formula & space group & system & theory & remark & result \\
\hline
trigonal In$_{4}$Bi & P$\bar{3}$m1, no. 164 & +1.2% shear strain between [0001] and [11-20] & r2SCAN & - & R at 589 nm 85.50 %; refractive index at 589 nm 1.668; imaginary refractive index (589 nm) 6.235; refractive index at 193 nm 0.161; imaginary refractive index (193 nm) 1.908 \\
rhombohedral BaIn$_{2}$O$_{4}$ & R$\bar{3}$m, no. 166 & +3.6% shear strain between [1-100] and [11-20] & rev-vdW-DF2 & doubtful & hole effective mass (harmonic mean over directions) 2.660 m0 \\